a-InGaZnO$_{4}$ surface at a coverage of 6.9 OH/nm², band of the umbrella of CH3 bonded to N (mixed with the antisymmetric deformation of CH3 bonded to Si; 2 modes per cell) at the reacting site before the step O-H* + O-SiMe2(NMe2)* → (O)2SiMe2* + HNMe2 (earlier: SiMe2(NMe2)2 binds at O-H and loses NMe2 as HNMe2), cell area 1.2 nm²
functional: PBEsol
remark: not checked against measurements; one small patch, and a learned potential made the glass; rough, from few k-points
infrared intensity (per cell, summed over both in-plane directions): 5.3 km/mol

SiO$_{2}$(101) (α-cristobalite) terminated by 2.4 OH and 2.4 trimethylsilyloxy groups per nm², band of the rock of CH3 bonded to Si (mixed with the motion of the slab's own bonds; the highest in wavenumber of 3 such; 4 modes per cell) at the reacting site before the step O-H* + HfCl4 → O-HfCl3* + HCl, cell area 1.6 nm²
functional: r²SCAN+rVV10
remark: not checked against measurements; one of several forms of this termination; less sure, as it couples to atoms that were held
infrared intensity (per cell, field normal to the surface): 44 km/mol

β-Si$_{3}$N$_{4}$(0001) covered with NH$_{2}$ (6.0 nm⁻²) and NH (6.0 nm⁻²), band of the C-H stretch of CH bonded to two C and Ru (5 modes per cell) at the reacting site after the step N-H* + RuCp2 → N-Ru(C5H5)* + CpH, cell area 1.5 nm²
functional: PBEsol
remark: not checked against measurements; the product may have lower forms; rough, from few k-points
infrared intensity (per cell, summed over both in-plane directions): 23 km/mol

bare Ir(111), band of the umbrella of CH3 bonded to Ir (one mode per cell) at the reacting site before the step Me* → CH2* + H* (earlier: Me is adsorbed alone), 1.0 nm² cell
functional: r²SCAN+rVV10
remark: not checked against measurements
infrared intensity (per cell, field normal to the surface): 0.0 km/mol

hydroxylated ($\bar{1}$11)-oriented monoclinic HfO$_{2}$ surface with 2.3 × 10¹⁴ terminal and 2.3 × 10¹⁴ bridging OH per cm², band of the Mo-O stretch of O bonded to three Hf and Mo (mixed with the symmetric Mo-F stretch of F bonded to Hf and Mo; one mode per cell) at the reacting site after the step O-H* + MoF6 → O-MoF5* + HF, cell area 1.3 nm²
functional: r²SCAN+rVV10
remark: not checked against measurements; other bonds also changed, which the equation doesn't show; the product may have lower forms
infrared intensity (per cell, field normal to the surface): 180 km/mol

Ru(0001) (clean), band of the C-H stretch of CH3 bonded to N (the 4th highest in wavenumber of 7 such; 5 modes per cell) at the reacting site after the step Ta(NMe2)5 → Ta(NMe2)4* + NMe2*, cell area 1.0 nm²
functional: rev-vdW-DF2
remark: not checked against measurements; the product may have lower forms
infrared intensity (per cell, field normal to the surface): 57 km/mol

Si(001)-2×1 surface without adsorbates, band of the antisymmetric stretch of H bonded to Ge and Si (one mode per cell) at the reacting site after the step Ge2H6(g) → Ge2H5* + H* (at the two atoms of one dimer (bare Ge and bare Ge)), cell area 2.4 nm²
functional: r²SCAN+rVV10
remark: not checked against measurements; the product may have lower forms
infrared intensity (per cell, field normal to the surface): 140 km/mol

Al$_{2}$O$_{3}$(0001) (α phase, bare surface), band of the antisymmetric Al-O stretch of O bonded to three Al and Hf (mixed with the symmetric Hf-O stretch of O bonded to three Al and Hf; Al-O stretch of O bonded to three Al and Hf; one mode per cell) at the reacting site after the step HfCl4 → HfCl3* + Cl*, cell area 1.4 nm²
functional: rev-vdW-DF2
remark: not checked against measurements; other bonds also changed, which the equation doesn't show; the product may have lower forms
infrared intensity (per cell, field normal to the surface): 35 km/mol

otherwise clean Si0.75Ge0.25(001)-2×1, band of the bend of SiH bonded to three Si (2 modes per cell) at the reacting site before the step Cl* + H* → HCl(g) (at the two atoms of one dimer (Si-Cl and Si-H)), 2.4 nm² cell
functional: PBEsol
remark: not checked against measurements; rough, from few k-points
infrared intensity (per cell, summed over both in-plane directions): 820 km/mol

Ge(100)-(2×1), with one H on each dimer atom, band of the rock of CH3 bonded to Si (the 3rd highest in wavenumber of 3 such; one mode per cell) at the reacting site after the step Ge-H* + SiMe3(NMe2) → Ge-SiMe3* + HNMe2, 1.3 nm² cell
functional: rev-vdW-DF2
remark: not checked against measurements; the product may have lower forms
infrared intensity (per cell, field normal to the surface): 0.0 km/mol

Mo(110) (clean), band of the W-F stretch of F bonded to W (one mode per cell) at the reacting site after the step WF6 → WF5* + F*, cell area 1.1 nm²
functional: rev-vdW-DF2
remark: not checked against measurements; the product may have lower forms
infrared intensity (per cell, field normal to the surface): 110 km/mol

AlN(10-10), with one OH on each top Al and one H on each top N, band of the antisymmetric Al-N stretch of NH bonded to three Al (2 modes per cell) at the reacting site before the step O-H* + MoO2Cl2 → O-MoO2Cl* + HCl, 0.9 nm² cell
functional: PBEsol
remark: not checked against measurements; less sure, as it couples to atoms that were held
infrared intensity (per cell, field normal to the surface): 1.5 km/mol